DFT results

Within DFT-r2SCAN, a (010) slab of MgOsO4 [Cmmm, No. 65] (film thickness 16.2 Å) is found to have a calculated electronic band gap of 0.00 eV.

Within DFT (LDA), a neutral Se monovacancy (V_{Se}) (site 4 of 5) in Sn4Ge4SSe7 [Pm, No. 6] (32-atom host supercell) is found to have a calculated largest gap near EF of 0.344 eV and a calculated E_LUMO − E_HOMO of 0.344 eV.

Substitutional Si on the B site (Si_{B}) in CaInB2O6 [R-3, No. 148] (substituted fraction x = 1/8) was studied in r2SCAN+SOC, where its density of states within about 0.4 eV of the Fermi energy equals 0.443 states/eV per atom.

A (110) slab of antifluorite magnesium methanide (film thickness 7.7 Å) was studied in DFT-HSE06, where its ionization potential equals 4.21 eV.